Simulation summary

[r2SCAN+rVV10] ordered Ba0.5Ca0.5S (R-3m): mean on-site force constant Φii of Ba = 86 N/m, mean on-site force constant Φii of Ca = 74 N/m, mean on-site force constant Φii of S = 77 N/m
[DFT (r2SCAN)] Ba2 Ca1 Cr1 O6 (Fm-3m): root-mean-square displacement of Ba along one axis at 298 K = 0.093 angstrom, root-mean-square displacement of Ca along one axis at 298 K = 0.069 angstrom, root-mean-square displacement of Cr along one axis at 298 K = 0.068 angstrom, root-mean-square displacement of O along one axis at 298 K = 0.102 angstrom
[DFT (r2SCAN)] Ba1 In4 Pd2 Sr1 (Amm2): plasma frequency along the a axis = 4.0 eV, plasma frequency along the b axis = 3.9 eV, plasma energy along the c axis = 3.7 eV
[r2SCAN+U] LaV(PO4)2 (C2), at 300 K: a-axis lattice thermal conductivity = 2.6 W/m-K, lattice thermal conductivity along the b axis = 3.8 W/m-K, lattice part of the thermal conductivity along c = 2.6 W/m-K